Simulation summary

With r²SCAN, we obtain for GdBiCr2O6 [Pmc2_1] (remark: the magnetic order is undecided) a net magnetic moment μ of 0.00 μB per atom.

With r²SCAN, we obtain for NaScF4 [C2/c] a net magnetic moment μ of 0.00 μB per atom.